Sn₄Sb₃ (C2/m, no. 12) by r²SCAN+rVV10 -> E_form 0.01 eV atom⁻¹
LiTiNiIn (F-43m) by r2SCAN meta-GGA -> E_form -0.36 eV atom⁻¹
PdSi5P4 (I-4) by r²SCAN+rVV10 -> E_form -0.22 eV atom⁻¹
CaZn₂AsP (P3m1, no. 156) by r2SCAN meta-GGA -> E_form -0.82 eV atom⁻¹
Cs₃Na₂TaO₅ (C2/c, no. 15) by r2SCAN meta-GGA -> E_form -2.10 eV atom⁻¹
MgCdSn2O6 (Amm2) by HSE06 hybrid DFT -> E_form -1.66 eV atom⁻¹
orthorhombic cadmium diphosphide by HSE06+D3 -> E_form -0.13 eV atom⁻¹
BeScI (P3̄m1, no. 164) by r²SCAN+rVV10 -> E_form -0.69 eV atom⁻¹
AgC2O2 (C2/m) by r²SCAN+rVV10 -> E_form -0.38 eV atom⁻¹
CuZnP (F4̄3m, no. 216) by r2SCAN meta-GGA -> E_form -0.14 eV atom⁻¹
Li₃ClF₆ (C2/m, no. 12) by HSE06 hybrid DFT -> E_form -1.98 eV atom⁻¹
BaNi₂P₂ (I4/mmm, no. 139) by r²SCAN+rVV10 -> E_form -0.90 eV atom⁻¹